When a neutral Zn vacancy defect in triclinic molybdenum zinc oxide (Mo2ZnO4) (P-1) (42-atom cell, from the pure elements) is calculated with PET-OMAD-S (machine-learned potential), the formation energy is 0.1 eV. When a neutral Ga vacancy defect in cubic intermetallic TaNiGa (F-43m) (24-atom cell, from the pure elements) is calculated with PET-OMat-S+D3(BJ) (machine-learned potential), the formation energy is 4.5 eV.